With RPBE//rev-vdW-DF2, we obtain for the reaction Ru(C2H5)(Cp)* → Ru(Cp)* + C2H5* on Ru(0001) (remark: this method puts whole depositions too far uphill) a reaction energy with each species adsorbed separately of -0.72 eV.

Calculations on the elementary step SiH2Br* + * → SiHBr* + H* on Mo(321) with RPBE//rev-vdW-DF2 (remark: not checked against measurements) yield a reaction energy with each species adsorbed separately of -0.81 eV.